Computed values

Q: What does r2SCAN give for O4OsRb4 (C2/m) (remark: doubtful)?
A: The CBM effective mass is 3.71 m₀.